formula, symmetry, theory, volumetric mass density [g/cm3], mean nearest-neighbor separation [Å], unit-cell parameter a [Å], average nearest-neighbor distance at the 6-coordinate Cr site [Å]
Na2KCrF6, No. 225, GGA-PBEsol, 2.608, 2.180, 8.615, 1.896